| compound | symmetry | theory | remark | ΔE<sub>mix</sub> vs. C2/m InSe and C2/m AlSe [meV per atom] |
|---|---|---|---|---|
| aluminum indium selenide AlIn<sub>3</sub>Se<sub>4</sub> | P1 | LDA | doubtful: it includes the strain energy of another functional's geometry | -2.307 |